As4 Ga4 In3 P3 (R3m), neutral In vacancy (next to 4 P), 42-atom cell by DFT-LDA (remark: doubtful: the moment doesn't fit the electron count, so bands are partly filled on this k-mesh) → net spin magnetisation per cell 0.771 Bohr magnetons, largest local spin magnetic moment μ_spin 0.345 Bohr magnetons
Cl3 Co1 (C2/m), atomically thin sheet, 2 layers by rVV10 (remark: doubtful) → average electron effective mass 4.58 m_e
Eu2O2S (P-3m1), (10-11) surface, 11.9 Å film by r2SCAN meta-GGA → DOS within ~0.2 eV of EF 0.635 states/eV per atom, spin polarization P close to the Fermi level 99.98 %, largest local spin magnetic moment μ_spin 6.167 Bohr magnetons
Ag2 Hg1 S2 Se2 Sn1 (C2) by r2SCAN meta-GGA → E_f -0.31 eV atom⁻¹